Simulation summary

With PBEsol ΔSCF on r2SCAN+rVV10 geometries, we obtain for a surface Rh atom (bonded to H and 9 Rh, and to Si of the adsorbate; 0.1 Å above the adsorbate-free surface's top heavy atom) beside reacted SiHCl3 (split into Cl2Si (on Rh), H (on Rh) and Cl (on Rh)) on clean Rh(111) surface (adsorbed at a surface density of 1.01 × 10¹⁴ per cm²) (remark: its lab check passed, but had no case like this; other products may be lower) an E_B(Rh 3d5/2) (E_F = 0, calibrated to one experimental line) of 307.05 eV and a Rh 3d5/2 relative binding energy (substrate line set to zero) of -0.17 eV.